{"formula": "scheelite-type H₄NO₄Re", "xc": "r2SCAN+rVV10", "energy offset between the first and second valence bands [eV]": 0.00}
{"formula": "ordered Cu₃Ga₀.₂₅Al₀.₇₅", "sg": "P4/mmm", "xc": "r2SCAN", "modulus of elasticity in shear [GPa]": 48.6, "elastic modulus (E) [GPa]": 132, "negative ratio of transverse to axial strain": 0.35, "crystal density [g/cc]": 7.84, "bulk modulus under hydrostatic loading [GPa]": 151, "universal anisotropy": 4.7}
{"formula": "ordered ZrIn₀.₅Al₀.₅", "sg": "P4/mmm", "xc": "r2SCAN", "enthalpy of formation [eV per atom]": -0.47}
{"formula": "Co₅Mg₄O₁₈Te₃", "sg": "C2/c", "xc": "r2SCAN+U", "number of electrons in occupied 2p states per O atom": 5.2, "O 2p-band center vs. VBM (occupied states) [eV]": -3.34}